First-principles data

Sc4CoRh5Sn4 [Pm]
functional: PBEsol
formation energy: -0.8 eV/atom

Pt<sub>3</sub>SeTe<sub>5</sub>(10-10) slab [P31m, No. 157], 18.1-Å-thick slab
functional: SG4
remark: doubtful: it includes the strain energy of another functional's geometry
surface energy: 0.9 J/m2

Hf3ZrIn3 [P63/m]
functional: MACE-MPA-0 (machine-learned potential)
volume: 22 Å³/atom

Au<sub>3</sub>InAl(100) slab [P2<sub>1</sub>/m, No. 11], 10.8-Å-thick slab
functional: r2SCAN-L
remark: doubtful: the cells may differ in a second way, such as a distortion that only some of them made, so their differences needn't come from the stated change
work function: 4.3 eV

In5P2As2Sb [Cm], (010) surface, 4.3 Å film
functional: HISS
calculated smallest direct gap: 2.561 eV

Ag<sub>2</sub>Cu<sub>7</sub>Al<sub>3</sub> [Imm2, No. 44]
functional: EAM (force field)
bulk modulus: 107 GPa

Cs<sub>4</sub>CaF<sub>5</sub> [I4/m, No. 87]
functional: LDA
remark: doubtful: it includes the strain energy of another functional's geometry
formation energy: -3.1 eV/atom

InGa<sub>7</sub>Se<sub>4</sub>S<sub>4</sub> [Pm, No. 6], neutral Ga interstitial, 32-site supercell
functional: r2SCAN+D3(BJ)
calculated widest gap near the Fermi level: 1.412 eV
calculated gap between filled and empty levels: 0.000 eV

Pt<sub>3</sub>Pd<sub>2</sub>Zn<sub>4</sub>(10-10) slab [P-3m1, No. 164], 11.1-Å-thick slab
functional: BLYP
work function: 4.4 eV

Co<sub>4</sub>Ni<sub>5</sub>(100) slab [I4/mmm, No. 139], 14.7-Å-thick slab
functional: HSE06
work function: 4.2 eV

Pd<sub>6</sub>Sb<sub>2</sub>P(10-10) slab [P-62m, No. 189], 6.0-Å-thick slab
functional: HSEsol
calculated band gap: 0.0 eV

InGa3Se3S, Zn substituting for Ga (next to 1 In, 1 S and 2 Se) in a sheet, 1 in 12
functional: PBEsol
substitution energy: 0.8 eV